First-principles data

r2SCAN+rVV10 predicts that monoclinic MgMnGa₄Se₈ (magnesium manganese gallium selenide) (C2, #5) has a band centre from the valence band top (filled shells, Se 4p) of -2.27 eV.
r2SCAN+U predicts that monoclinic NaFeW₂O₈ (sodium iron tungsten oxide) (P2/c, #13) has a formation energy of -2.15 eV per atom.
DFT-r2SCAN gives hexagonal Cu-Au-Zn compound Cu₄AuZn (P6/mmm, #191) an electrons per atom (filled shells, Cu 3d) of 9.8, a band centre from the Fermi level (filled shells, Cu 3d) of -2.95 eV, an electrons per atom (filled shells, Au 5d) of 9.7, a band centre from the Fermi level (filled shells, Au 5d) of -5.23 eV, an electrons per atom (filled shells, Zn 3d) of 10 and a band centre from the Fermi level (filled shells, Zn 3d) of -7.64 eV.
DFT-r2SCAN gives MnIn4SnS8 (R3m) a magnetisation of 0.18 T and a spin polarisation at Fermi level of 64 %.
DFT-r2SCAN gives the 151Eu Mössbauer spectrum of Eu3Cu8Sn4 (P63mc) an isomer shift against EuF3 (Eu) of -8.5 mm/s, a quadrupole coupling (Eu) of 7.30 mm/s, a field gradient Vzz (Eu) of 5.81 ×10²¹ V/m² and a field gradient's asymmetry (Eu) of 0.98.
DFT-r2SCAN predicts that YAuZn3 (P21/m) has a states at Fermi level with spin-orbit coupling of 0.38 per eV per atom.
r2SCAN+rVV10 gives triclinic C₁₄H₃₄B₁₈CoOS₄ (P1, #1) an elastic constant (C24) of 0.2 GPa, an elastic constant (C25) of 0.5 GPa, an elastic constant (C26) of -1.1 GPa, an elastic constant (C34) of -2.9 GPa, an elastic constant (C35) of -0.3 GPa and an elastic constant (C36) of -0.5 GPa.
DFT-r2SCAN gives monoclinic W₃Al₂GeSi₃ (C2, #5) a formation energy of -0.19 eV per atom.